{"formula": "the reaction C2H2* → 2 CH* on Rh(111) precovered with 6.0 CO per nm²", "case": "1.01 nm² cell", "xc": "optB88-vdW//rev-vdW-DF2", "remark": "not checked against measurements", "reaction energy (each species adsorbed separately) [eV]": -0.31}
{"formula": "BN(ads) → B(ads) + N(ads) on γ-TiAl(110) (Al-terminated)", "xc": "r2SCAN+rVV10//rev-vdW-DF2", "remark": "not checked against measurements; the slab's lower magnetic state isn't used", "reaction energy (each species adsorbed separately) [eV]": -0.25}
{"formula": "the reaction CH2CH(C)O* + O* → CHCH(C)O* + OH* on Mo(111)", "xc": "rev-vdW-DF2", "remark": "not checked against measurements", "reaction energy (each species adsorbed separately) [eV]": 0.22}
{"formula": "β-Si3N4(0001) with 6.0 Si-H and 6.0 NH per nm²", "case": "reaction Si-H* + HfCl4 → Si-HfCl3* + HCl, 1.50 nm² cell", "xc": "ωB97M-V//r2SCAN+rVV10", "remark": "not checked against measurements", "reaction energy (from the separated reactants to the adsorbed products) [eV]": 1.34, "reaction energy (from the separated reactants to the separated products) [eV]": 1.57, "desorption energy of the gaseous product [eV]": 0.23}
{"formula": "amorphous SiO2 surface with an OH density of 4.1 nm⁻²", "case": "reaction [CH3O3S]* + Ru(EtCp)2 → EtCp* + [CH3O3S]Ru(EtCp) (Ru(EtCp)2 = bis(ethylcyclopentadienyl)ruthenium) at a full inhibitor layer of methanesulfonic acid (bound by MeSO3H + OH* → CH3SO3* + H2O; 3.4 per nm²), slab cell with a surface area of 1.45 nm²", "xc": "HSE06-D3(BJ)//r2SCAN+rVV10", "remark": "not checked against measurements; one patch of a glass that a learned potential made; the slab has a lower form", "reaction energy (from the separated reactants to the adsorbed products) [eV]": 2.18, "reaction energy (from the separated reactants to the separated products) [eV]": 2.86}
{"formula": "fluorinated monoclinic ZrO2(-111) surface at a F coverage of 18.0 nm⁻²", "case": "ligand transfer F* + HCl → Cl* + HF, which hands Cl to a top Zr atom (originally bonded to 5 F and 3 O), A = 1.33 nm² per surface cell", "xc": "RPBE//r2SCAN+rVV10", "remark": "not checked against measurements; the ligand ends on another atom; the starting site has a lower form; the surface is metastable, as it has a lower form", "reaction energy (from the separated reactants to the separated products) [eV]": 0.67}
{"formula": "organosilicate glass (SiCOH) with CH3/Si = 2/3 (Si27C18O45H54 model)", "case": "reaction Si-O + HF → Si-F + H-O of one molecule with one Si-O bond, r(Si–O) = 1.64 Å, θ(Si–O–Si) = 134°, one bond selected for low E_product, attacked Si CN = 3 (O) + 1 (C), leaving O CN = 2 (Si)", "xc": "r2SCAN+rVV10", "remark": "this method missed its lab check on reaction energies; the glass is a bond-switching model", "reaction energy (from the free gas and the empty glass, negative if favourable) [eV]": -0.81}
{"formula": "the reaction CH2C(O)NC* → CH2CO* + CN* on Ni(111)", "xc": "RPBE//rev-vdW-DF2", "remark": "not checked against measurements", "reaction energy (each species adsorbed separately) [eV]": -0.03}